DFT results

DD-r2SCAN run on beta-gallium oxide, arsenic at the gallium position (As(Ga)), at the Ga site with 6 O neighbors (average distance 2.00 Å), spin moment 1 μB in the +1 charge state and 0 μB in the 0 charge state, with the +1 charge state in a metastable structure (remark: one charge is never the lowest (negative U); the host also self-traps holes; such values missed their lab check) finished: vertical luminescence energy for valence-band hole capture, initial defect charge 0 = 1.95 eV, vertical hole photoionization energy of the defect in charge state +1 = 4.75 eV